Relaxed structures from a DFT study of these cases:
- a Si vacancy with added 3 H near the interface of nitrided SiO2 on 4H-SiC(11-20)
- a Si vacancy near the interface of nitrided SiO2 on 4H-SiC(11-20)

They can include metastable forms and reference structures, such as a clean host or a free molecule. Learned potentials proposed many of the starting structures, and made any amorphous part.

A periodic cell (C68H7N12O60Si106, charge +3), relaxed in r2SCAN:
253
Lattice="10.6618 0 0 0 10.0772 0 0.2082 1.0451 27.3764" pbc="T T T"
C 2.744 2.123 0.55
Si 2.655 0.167 0.558
Si 0.964 2.873 0.614
Si 8.037 0.398 0.697
Si 9.963 5.377 0.654
Si 0.953 7.829 0.744
Si 6.217 7.812 0.681
C 6.321 9.686 0.688
Si 6.286 2.853 0.756
Si 4.605 5.282 0.752
N 7.868 2.146 0.907
N 0.889 4.632 0.85
N 6.227 4.602 0.892
N 4.645 7.033 0.907
N 10.031 7.127 0.898
N 1.031 9.593 0.86
C 0.058 2.122 2.128
C 8.954 4.664 2.12
C 7.219 7.168 2.146
C 3.631 9.654 2.125
Si 0.087 0.238 2.151
Si 5.392 0.265 2.171
C 5.364 2.145 2.235
Si 3.59 2.741 2.179
Si 8.921 2.775 2.16
C 3.6 4.639 2.212
Si 1.828 5.265 2.188
Si 7.178 5.283 2.179
C 1.889 7.147 2.22
Si 3.66 7.751 2.181
Si 8.996 7.796 2.159
C 8.975 9.695 2.153
Si 2.734 0.218 3.689
Si 8.083 0.249 3.715
C 2.708 2.115 3.719
C 8.076 2.148 3.746
Si 0.921 2.75 3.711
C 0.95 4.64 3.747
Si 4.498 5.271 3.749
Si 9.826 5.28 3.713
C 9.842 7.177 3.747
Si 0.971 7.789 3.738
Si 6.314 7.798 3.708
C 0.952 9.679 3.743
C 6.295 9.688 3.721
Si 6.272 2.768 3.75
C 6.302 4.66 3.754
C 4.53 7.17 3.764
Si 0.069 0.24 5.272
Si 5.405 0.242 5.257
C 0.057 2.131 5.272
C 5.39 2.135 5.285
Si 3.597 2.752 5.268
Si 8.935 2.764 5.285
C 3.617 4.64 5.288
C 8.951 4.649 5.273
Si 1.825 5.271 5.283
Si 7.163 5.286 5.285
C 1.85 7.166 5.291
C 7.181 7.176 5.272
Si 3.63 7.798 5.276
Si 8.961 7.801 5.273
C 3.62 9.685 5.264
C 8.95 9.687 5.279
C 2.719 2.135 6.819
C 8.051 2.137 6.829
Si 0.932 2.759 6.82
Si 6.265 2.766 6.822
C 0.947 4.645 6.827
C 6.282 4.652 6.827
Si 4.493 5.28 6.828
Si 9.825 5.282 6.821
C 4.51 7.174 6.831
C 9.838 7.173 6.824
Si 0.958 7.798 6.817
Si 6.288 7.804 6.803
C 0.95 9.685 6.831
C 6.28 9.689 6.811
Si 2.727 10.321 6.807
Si 8.062 10.323 6.815
C 7.168 7.18 8.347
Si 5.389 10.328 8.34
C 5.378 2.141 8.356
C 10.711 2.134 8.362
Si 3.594 2.768 8.37
Si 8.929 2.761 8.371
C 8.938 4.647 8.364
C 3.609 4.653 8.367
Si 1.824 5.281 8.369
Si 7.158 5.288 8.367
C 1.845 7.174 8.359
Si 3.619 7.806 8.364
Si 8.951 7.799 8.358
C 3.61 9.694 8.362
C 8.944 9.686 8.368
Si 10.724 10.32 8.374
C 2.703 2.144 9.916
C 8.035 2.135 9.913
Si 0.919 2.76 9.913
Si 6.26 2.78 9.888
C 0.936 4.645 9.903
C 6.271 4.659 9.905
Si 4.489 5.291 9.912
Si 9.819 5.271 9.912
C 4.506 7.187 9.916
C 9.852 7.166 9.887
Si 0.959 7.797 9.893
Si 6.283 7.81 9.883
C 0.949 9.687 9.927
C 6.276 9.699 9.882
Si 2.718 10.329 9.907
Si 8.059 10.321 9.91
C 7.245 7.163 11.345
C 5.359 2.21 11.432
C 3.609 4.672 11.445
Si 1.817 5.279 11.448
C 1.831 7.185 11.425
Si 8.996 7.792 11.429
C 8.955 9.685 11.45
Si 5.365 10.373 11.365
C 10.697 2.129 11.451
Si 8.912 2.736 11.461
Si 3.555 2.79 11.473
C 8.919 4.626 11.461
Si 7.149 5.286 11.457
Si 3.61 7.814 11.457
C 3.605 9.716 11.464
Si 10.735 10.312 11.49
H 6.819 7.555 12.266
C 6.317 10.136 12.933
Si 0.878 2.736 13.03
Si 6.22 2.818 13.015
C 0.923 4.636 12.987
C 6.265 4.707 13.038
Si 4.465 5.314 13.023
Si 9.832 5.273 12.986
C 4.427 7.186 13.031
C 9.864 7.162 12.975
Si 0.979 7.79 12.998
Si 8.153 10.257 13.043
Si 2.701 10.361 13.023
C 7.984 2.123 13.061
C 2.655 2.166 13.053
H 5.454 7.542 13.087
C 0.952 9.683 13.087
N 10.562 2.004 14.332
N 5.202 2.225 14.316
N 3.471 4.652 14.321
N 1.969 7.121 14.278
Si 1.868 5.383 14.442
N 9.041 9.567 14.386
Si 3.601 2.917 14.517
Si 7.244 5.354 14.541
N 7.421 7.1 14.544
Si 3.543 7.846 14.521
Si 9.006 7.798 14.519
C 3.647 9.721 14.494
Si 5.319 10.556 14.459
Si 8.994 2.755 14.607
C 9.003 4.655 14.572
Si 10.631 10.332 14.606
H 6.734 7.58 15.118
H 3.142 10.088 15.402
O 6.346 10.064 15.583
O 6.406 4.848 15.817
O 0.942 5.079 15.752
O 9.836 7.11 15.761
H 8.401 2.238 15.853
O 4.208 7.335 15.901
O 3.096 2.532 16.016
Si 10.023 5.482 15.97
O 0.487 9.892 16.09
O 4.124 4.673 17.146
Si 6.397 10.002 17.192
Si 5.711 5.017 17.261
O 9.524 5.029 17.427
Si 3.303 3.315 17.459
Si 4.631 7.583 17.454
O 5.133 9.108 17.629
O 7.779 9.315 17.584
O 6.397 1.42 17.734
O 5.847 6.552 17.734
Si 0.549 9.955 17.746
O 0.38 1.43 18.117
O 1.869 3.572 18.111
O 6.383 3.983 18.285
O 1.975 9.426 18.281
O 4.204 2.474 18.513
O 3.409 7.308 18.457
O 10.085 9.111 18.555
Si 5.813 2.537 18.733
Si 0.919 2.635 19.037
Si 9.854 4.99 19.023
Si 8.535 9.249 19.017
O 0.419 6.011 19.323
Si 2.746 8.481 19.361
O 10.288 3.499 19.463
O 7.89 7.988 19.785
O 8.592 5.46 19.922
O 8.269 10.561 19.934
O 3.967 9.258 20.068
O 6.296 2.27 20.226
O 1.806 2.11 20.271
O 1.775 7.885 20.504
Si 0.655 6.758 20.75
Si 8.424 6.839 20.782
Si 7.214 1.16 20.973
O 9.894 7.37 21.241
Si 4.575 9.741 21.482
O 6.163 10.096 21.467
Si 2.363 1.794 21.739
O 3.76 1.008 21.824
O 1.049 5.678 21.896
O 7.455 6.609 22.044
O 8.064 1.924 22.123
O 1.192 0.931 22.468
O 2.654 3.133 22.61
O 9.694 4.082 22.632
O 4.301 8.558 22.552
O 7.013 4.186 22.941
Si 8.338 3.247 23.027
Si 0.194 5.115 23.154
Si 6.842 5.76 23.293
O 5.31 6.271 23.574
Si 4.958 7.85 23.837
O 10.197 6.327 23.973
O 6.41 8.509 24.05
Si 1.044 10.808 24.059
Si 2.325 3.356 24.172
O 1.208 4.5 24.248
O 10.16 10.68 24.447
O 1.928 9.548 24.522
O 8.607 2.764 24.564
O 7.694 5.955 24.674
O 1.681 2.017 24.821
O 7.582 10.501 25.042
O 3.615 3.723 25.071
Si 9.106 6.628 25.093
O 8.91 8.231 25.05
Si 8.921 1.311 25.177
O 4.047 8.192 25.154
Si 7.456 8.908 25.177
Si 2.881 9.142 25.747
Si 4.066 3.986 26.581
O 9.541 6.102 26.578
O 6.932 8.374 26.617
O 3.418 10.465 26.612
O 9.208 1.312 26.778
O 5.614 3.465 26.821
H 0.419 3.593 26.768
O 4.124 5.611 26.838
O 1.926 8.346 26.8
H 6.004 11.07 27.16

A periodic cell (C68H7N12O60Si106, net moment 1 μB), relaxed in r2SCAN:
253
Lattice="10.6618 0 0 0 10.0772 0 0.2082 1.0451 27.3764" pbc="T T T"
Si 2.635 0.171 0.597
C 2.724 2.132 0.559
Si 0.948 2.882 0.633
Si 8.016 0.401 0.726
Si 9.951 5.387 0.68
Si 6.197 7.817 0.709
C 6.302 9.69 0.699
Si 6.268 2.854 0.779
N 0.876 4.644 0.85
Si 4.588 5.287 0.774
Si 0.935 7.843 0.769
N 1.005 9.606 0.848
N 7.853 2.152 0.906
N 6.212 4.607 0.894
N 4.623 7.039 0.904
N 10.009 7.137 0.896
C 0.041 2.129 2.13
C 8.934 4.669 2.121
C 7.204 7.173 2.149
C 3.618 9.66 2.126
Si 0.075 0.24 2.168
Si 5.375 0.265 2.198
C 5.347 2.148 2.242
Si 3.583 2.746 2.2
Si 8.912 2.778 2.173
C 3.583 4.643 2.217
Si 1.819 5.274 2.2
Si 7.164 5.285 2.194
C 1.874 7.155 2.218
Si 3.645 7.754 2.206
Si 8.979 7.8 2.178
C 8.962 9.701 2.155
Si 2.719 0.22 3.709
Si 8.069 0.249 3.733
C 2.694 2.119 3.724
C 8.064 2.152 3.748
Si 0.918 2.753 3.72
C 0.935 4.646 3.745
Si 9.822 5.284 3.724
C 9.83 7.185 3.746
Si 6.298 7.8 3.729
C 0.938 9.688 3.738
C 6.286 9.692 3.726
Si 6.271 2.768 3.76
C 6.285 4.662 3.755
Si 4.494 5.275 3.759
C 4.517 7.176 3.764
Si 0.957 7.795 3.752
Si 0.06 0.24 5.281
Si 5.394 0.24 5.27
C 0.05 2.134 5.273
C 5.381 2.136 5.286
Si 3.6 2.752 5.273
Si 8.939 2.763 5.287
C 3.604 4.642 5.288
C 8.939 4.652 5.271
Si 1.827 5.274 5.282
Si 7.164 5.284 5.286
C 1.841 7.171 5.285
C 7.176 7.178 5.271
Si 3.62 7.798 5.288
Si 8.95 7.801 5.282
C 3.614 9.687 5.263
C 8.945 9.69 5.276
C 2.717 2.134 6.818
C 8.048 2.138 6.827
Si 0.94 2.758 6.815
Si 6.271 2.761 6.821
C 0.942 4.646 6.821
C 6.275 4.65 6.822
Si 4.497 5.277 6.823
Si 9.831 5.281 6.814
C 4.505 7.174 6.826
C 9.837 7.176 6.817
Si 0.952 7.798 6.819
Si 6.281 7.8 6.807
C 0.947 9.686 6.825
C 6.277 9.688 6.811
Si 2.723 10.317 6.813
Si 8.055 10.321 6.818
C 1.846 7.173 8.349
C 7.169 7.178 8.339
Si 5.389 10.32 8.348
C 5.382 2.135 8.352
C 10.714 2.134 8.356
Si 3.606 2.759 8.362
Si 8.937 2.759 8.367
C 3.609 4.648 8.36
C 8.94 4.648 8.354
Si 1.833 5.278 8.356
Si 7.164 5.283 8.354
Si 3.619 7.799 8.362
Si 8.947 7.799 8.35
C 3.611 9.688 8.357
C 8.944 9.688 8.359
Si 10.72 10.318 8.369
C 2.713 2.134 9.908
C 8.045 2.136 9.911
Si 0.935 2.753 9.899
Si 6.266 2.766 9.886
C 0.942 4.642 9.892
C 6.275 4.647 9.887
Si 4.5 5.28 9.898
Si 9.83 5.275 9.893
C 4.508 7.179 9.909
C 9.855 7.171 9.872
Si 0.958 7.796 9.88
Si 6.284 7.806 9.876
C 0.948 9.685 9.918
C 6.277 9.692 9.886
Si 2.724 10.318 9.905
Si 8.056 10.319 9.903
C 7.256 7.135 11.323
C 10.712 2.127 11.438
C 5.38 2.172 11.421
C 8.936 4.63 11.439
C 3.612 4.652 11.431
Si 1.83 5.269 11.425
Si 7.165 5.268 11.419
C 1.83 7.178 11.412
Si 3.612 7.806 11.446
Si 8.991 7.804 11.404
C 8.942 9.693 11.449
Si 5.391 10.352 11.408
Si 8.931 2.746 11.46
Si 3.59 2.77 11.45
C 3.611 9.703 11.453
Si 10.722 10.31 11.474
H 6.813 7.506 12.239
C 2.671 2.15 13.037
C 8.037 2.151 13.045
Si 0.898 2.724 13.006
Si 6.255 2.794 12.983
C 0.931 4.63 12.974
C 6.271 4.696 13.01
Si 4.455 5.283 13.001
Si 9.843 5.271 12.957
C 4.402 7.137 13.025
C 9.866 7.163 12.952
Si 0.987 7.793 12.977
C 6.283 9.88 12.967
Si 2.71 10.343 13.004
Si 8.084 10.324 13.024
H 5.444 7.414 13.09
C 0.955 9.678 13.076
H 6.224 8.818 13.174
N 10.596 2.005 14.325
N 5.221 2.212 14.285
N 3.472 4.63 14.32
N 1.963 7.119 14.269
Si 1.871 5.376 14.416
N 7.41 7.1 14.406
N 9.029 9.59 14.362
Si 5.334 10.536 14.403
Si 9.016 2.762 14.543
Si 3.625 2.893 14.48
Si 7.27 5.346 14.476
Si 3.544 7.836 14.504
Si 8.992 7.831 14.47
C 3.65 9.71 14.492
C 9.023 4.649 14.556
Si 10.619 10.337 14.568
H 3.125 10.072 15.387
O 6.334 10.141 15.6
O 0.933 5.12 15.743
H 8.435 2.256 15.807
O 6.466 4.931 15.815
O 9.742 7.126 15.764
Si 10.002 5.496 15.926
O 4.147 7.327 15.924
O 3.126 2.521 16.005
O 0.462 9.903 16.085
O 4.152 4.68 17.127
Si 5.733 5.048 17.233
Si 6.387 10.016 17.178
Si 3.328 3.321 17.42
O 9.538 5.059 17.415
Si 4.625 7.597 17.441
O 5.128 9.119 17.637
O 7.767 9.324 17.59
Si 0.537 9.975 17.72
O 6.416 1.406 17.804
O 5.835 6.568 17.761
O 0.393 1.447 18.128
O 1.899 3.585 18.097
O 6.402 4 18.257
O 1.957 9.434 18.276
O 4.217 2.502 18.512
O 3.425 7.33 18.488
O 10.077 9.149 18.568
Si 5.824 2.567 18.728
Si 0.942 2.662 19.021
Si 9.872 5.023 18.996
Si 8.524 9.28 19.012
O 0.432 6.047 19.322
Si 2.743 8.511 19.355
O 10.318 3.538 19.453
O 7.89 8.022 19.801
O 8.614 5.49 19.914
O 8.26 10.59 19.942
O 3.94 9.322 20.072
O 6.3 2.336 20.239
O 1.812 2.148 20.279
O 1.78 7.915 20.515
Si 0.658 6.788 20.75
Si 8.43 6.864 20.777
Si 7.205 1.206 20.968
O 9.897 7.4 21.241
Si 4.561 9.781 21.485
O 6.146 10.147 21.462
Si 2.349 1.83 21.754
O 3.747 1.043 21.855
O 1.039 5.708 21.902
O 7.459 6.626 22.037
O 8.061 1.959 22.123
O 1.175 0.965 22.473
O 4.303 8.582 22.539
O 2.639 3.168 22.626
O 9.688 4.111 22.644
O 7.007 4.216 22.94
Si 8.331 3.275 23.039
Si 0.184 5.152 23.166
Si 6.839 5.792 23.295
O 5.302 6.302 23.558
Si 4.942 7.88 23.842
O 10.177 6.364 23.971
O 6.396 8.53 24.053
Si 1.024 10.838 24.07
Si 2.314 3.39 24.196
O 1.205 4.545 24.253
O 10.136 10.713 24.438
O 1.915 9.584 24.522
O 8.591 2.787 24.569
O 7.689 5.982 24.671
O 1.647 2.056 24.82
O 8.888 8.259 25.047
O 7.561 10.524 25.013
O 3.605 3.741 25.085
Si 9.097 6.659 25.115
O 4.012 8.22 25.137
Si 8.897 1.331 25.193
Si 7.433 8.935 25.195
Si 2.854 9.171 25.77
Si 4.045 3.993 26.616
O 9.537 6.122 26.578
O 6.905 8.399 26.62
O 3.396 10.491 26.612
O 9.172 1.315 26.779
O 5.598 3.474 26.826
H 0.412 3.616 26.776
O 4.113 5.621 26.841
O 1.889 8.367 26.793
H 5.972 11.083 27.185

A periodic cell (C68H7N12O60Si106, net moment 1 μB), relaxed in r2SCAN:
253
Lattice="10.6618 0 0 0 10.0772 0 0.2082 1.0451 27.3764" pbc="T T T"
Si 2.633 0.173 0.596
C 2.722 2.134 0.558
Si 0.946 2.884 0.632
Si 8.014 0.404 0.725
Si 9.948 5.389 0.678
Si 6.195 7.819 0.708
C 6.3 9.693 0.698
Si 6.266 2.857 0.779
N 0.874 4.647 0.848
Si 4.586 5.29 0.773
Si 0.933 7.844 0.769
N 1.003 9.608 0.847
N 7.851 2.154 0.905
N 6.21 4.609 0.893
N 4.621 7.042 0.902
N 10.007 7.14 0.895
C 0.039 2.131 2.129
C 8.932 4.671 2.12
C 7.202 7.175 2.148
C 3.616 9.663 2.125
Si 0.073 0.242 2.167
Si 5.373 0.267 2.197
C 5.346 2.15 2.241
Si 3.581 2.748 2.199
Si 8.91 2.781 2.173
C 3.581 4.645 2.215
Si 1.817 5.276 2.199
Si 7.162 5.288 2.193
C 1.872 7.157 2.217
Si 3.643 7.756 2.205
Si 8.977 7.803 2.177
C 8.96 9.704 2.154
Si 2.717 0.223 3.708
Si 8.067 0.252 3.732
C 2.692 2.122 3.723
C 8.062 2.155 3.747
Si 0.916 2.756 3.719
C 0.933 4.649 3.744
Si 9.82 5.287 3.723
C 9.828 7.188 3.746
Si 6.296 7.803 3.728
C 0.936 9.691 3.737
C 6.284 9.695 3.725
Si 6.269 2.771 3.76
C 6.283 4.665 3.755
Si 4.492 5.278 3.758
C 4.515 7.179 3.762
Si 0.955 7.798 3.751
Si 0.058 0.244 5.28
Si 5.392 0.243 5.269
C 0.048 2.138 5.272
C 5.38 2.139 5.285
Si 3.598 2.755 5.272
Si 8.937 2.766 5.287
C 3.603 4.645 5.286
C 8.938 4.655 5.27
Si 1.825 5.277 5.281
Si 7.163 5.287 5.286
C 1.839 7.175 5.284
C 7.173 7.181 5.27
Si 3.618 7.801 5.286
Si 8.947 7.804 5.282
C 3.612 9.69 5.261
C 8.943 9.693 5.276
C 2.715 2.138 6.817
C 8.047 2.142 6.827
Si 0.939 2.762 6.814
Si 6.269 2.765 6.821
C 0.941 4.65 6.819
C 6.274 4.654 6.822
Si 4.496 5.281 6.821
Si 9.829 5.285 6.814
C 4.502 7.178 6.823
C 9.834 7.179 6.818
Si 0.949 7.801 6.817
Si 6.279 7.803 6.807
C 0.945 9.69 6.824
C 6.275 9.691 6.81
Si 2.72 10.321 6.811
Si 8.053 10.324 6.818
C 1.839 7.177 8.348
C 7.167 7.181 8.338
Si 5.387 10.323 8.347
C 5.38 2.139 8.352
C 10.713 2.138 8.355
Si 3.605 2.764 8.36
Si 8.936 2.762 8.367
C 3.609 4.653 8.357
C 8.94 4.652 8.355
Si 1.832 5.282 8.354
Si 7.164 5.287 8.355
Si 3.614 7.803 8.358
Si 8.943 7.802 8.353
C 3.608 9.693 8.355
C 8.941 9.691 8.36
Si 10.717 10.322 8.368
C 2.712 2.14 9.906
C 8.045 2.139 9.912
Si 0.934 2.758 9.898
Si 6.267 2.77 9.885
C 0.943 4.647 9.891
C 6.277 4.649 9.888
Si 4.504 5.285 9.893
Si 9.829 5.279 9.895
C 4.509 7.183 9.898
C 9.84 7.175 9.883
Si 0.948 7.8 9.878
Si 6.285 7.806 9.877
C 0.944 9.69 9.917
C 6.276 9.695 9.884
Si 2.719 10.324 9.901
Si 8.054 10.322 9.904
C 7.229 7.137 11.342
C 10.713 2.131 11.44
C 5.382 2.177 11.421
Si 3.594 2.776 11.447
C 8.94 4.633 11.442
C 3.622 4.658 11.426
Si 1.839 5.277 11.419
Si 7.168 5.272 11.424
C 1.832 7.185 11.401
Si 3.617 7.818 11.427
Si 8.974 7.803 11.427
C 3.609 9.712 11.448
Si 5.388 10.359 11.404
Si 8.93 2.747 11.463
C 8.938 9.695 11.452
Si 10.719 10.312 11.475
H 6.719 7.449 12.249
C 8.032 2.144 13.048
C 2.676 2.157 13.036
Si 0.902 2.731 13.005
Si 6.258 2.797 12.985
C 0.943 4.637 12.97
C 6.287 4.697 13.02
Si 4.484 5.29 12.991
Si 9.853 5.284 12.955
C 4.341 7.129 13.004
C 9.882 7.171 12.963
Si 0.996 7.795 12.968
C 6.267 9.852 12.962
Si 8.076 10.308 13.026
Si 2.707 10.351 12.998
H 6.137 8.778 13.1
C 0.956 9.682 13.077
N 10.594 2.013 14.324
N 5.232 2.2 14.289
N 3.504 4.631 14.315
N 2.015 7.119 14.252
Si 1.904 5.37 14.405
N 9.025 9.586 14.369
Si 5.332 10.53 14.397
Si 9.014 2.775 14.54
Si 3.64 2.893 14.477
Si 7.267 5.354 14.507
N 7.449 7.087 14.545
Si 9.016 7.822 14.489
Si 3.587 7.866 14.504
C 3.646 9.727 14.491
C 9.031 4.674 14.557
Si 10.615 10.342 14.567
H 6.685 7.612 14.948
H 3.119 10.087 15.386
O 6.316 10.074 15.595
O 0.973 5.108 15.734
O 9.857 7.138 15.744
H 8.436 2.277 15.809
O 6.434 4.85 15.805
Si 10.046 5.508 15.92
O 4.223 7.361 15.913
O 3.132 2.528 16.001
O 0.465 9.91 16.082
O 4.142 4.687 17.147
Si 5.732 5.027 17.231
Si 6.402 10.017 17.18
Si 3.324 3.321 17.419
O 9.563 5.067 17.403
Si 4.657 7.595 17.454
O 7.793 9.345 17.581
O 5.861 6.553 17.743
O 5.166 9.111 17.681
Si 0.544 9.967 17.716
O 6.417 1.422 17.764
O 0.397 1.435 18.136
O 1.894 3.578 18.096
O 6.394 3.998 18.278
O 1.968 9.422 18.262
O 4.213 2.49 18.504
O 3.442 7.325 18.479
O 10.092 9.137 18.571
Si 5.82 2.557 18.721
Si 0.941 2.656 19.023
Si 9.88 5.02 18.987
Si 8.539 9.277 19.009
O 0.444 6.036 19.322
Si 2.75 8.503 19.348
O 10.314 3.531 19.446
O 7.892 8.016 19.785
O 8.619 5.488 19.9
O 8.268 10.581 19.944
O 3.939 9.317 20.072
O 6.293 2.305 20.228
O 1.814 2.15 20.282
O 1.787 7.907 20.506
Si 0.662 6.782 20.746
Si 8.432 6.859 20.765
Si 7.207 1.192 20.968
O 9.899 7.397 21.23
Si 4.562 9.776 21.486
O 6.15 10.132 21.465
Si 2.353 1.828 21.756
O 3.753 1.041 21.852
O 1.041 5.708 21.903
O 7.46 6.623 22.025
O 8.058 1.957 22.118
O 1.18 0.963 22.474
O 4.299 8.579 22.54
O 2.643 3.165 22.627
O 9.687 4.111 22.639
O 7.006 4.215 22.933
Si 8.33 3.274 23.033
Si 0.183 5.15 23.165
Si 6.84 5.792 23.287
O 5.304 6.301 23.552
Si 4.941 7.877 23.843
O 10.178 6.363 23.969
O 6.394 8.529 24.052
Si 1.025 10.836 24.071
Si 2.315 3.388 24.197
O 1.202 4.54 24.251
O 10.136 10.714 24.436
O 1.914 9.581 24.522
O 8.59 2.787 24.564
O 7.69 5.982 24.663
O 1.65 2.054 24.821
O 8.887 8.259 25.044
O 7.561 10.524 25.008
O 3.604 3.744 25.085
Si 9.097 6.659 25.112
O 4.012 8.217 25.138
Si 8.896 1.332 25.191
Si 7.432 8.935 25.194
Si 2.854 9.169 25.771
Si 4.044 3.995 26.616
O 9.535 6.124 26.576
O 6.906 8.401 26.619
O 3.395 10.49 26.612
O 9.169 1.317 26.777
O 5.597 3.476 26.826
H 0.41 3.617 26.775
O 4.112 5.624 26.84
O 1.888 8.367 26.794
H 5.97 11.085 27.184
